When FeCo4Al5 (space group P4/mmm) is calculated with r2SCAN, the maximum integrated spin magnetization within an atomic sphere is 2.08 μ_B.
We ran r2SCAN+U on InVO(PO4) (space group P-1) and found that its maximum integrated spin magnetization within an atomic sphere is 1.52 μ_B.